Simulation summary

PBE run on rhombohedral LuNi3Al9 (space group R32, No. 155) finished: magnetic moment = 0.00 μB per atom
WC run on cubic TiNiSn (space group F-43m, No. 216), at the lattice parameters of HfNiSn finished: magnetic moment = 0.00 μB per atom
LDA run on rhombohedral Ta4CrC5 (space group R-3m, No. 166) finished: magnetic moment = 0.00 μB per atom
PBEsol run on rhombohedral CoFe (space group R-3m, No. 166) (remark: doubtful) finished: magnetic moment = 2.06 μB per atom; vs experiment: CoFe (Pm-3m): saturation moment per atom = 2.5 μB (0 K)